LAK on r²SCAN geometries gives a Zn atom (neighbours O at 1.91, 1.96 and 2.07 Å; H at 1.59 Å; nearest metal Zn at 2.85 Å; 1.59 Å from the defect) at an O vacancy holding one H (charge -1; as H on metal; the missing O was bonded to 1 Ga and 2 Zn; nearest metals Zn at 1.6 Å, Ga at 1.7 Å, Zn at 2.1 Å, Zn at 2.8 Å and Zn at 3.7 Å) in low-density a-InGaZnO4 model with ρ = 5.24 g·cm⁻³ (remark: such values missed their lab check; a learned potential made the glass; it may ionize in a larger cell; metals trap two of the electrons, and in HSE06 such forms are almost never as stable as charge +1) a QCC C_Q for Zn-67 of 21.7 MHz and a quadrupole asymmetry parameter η of 0.11.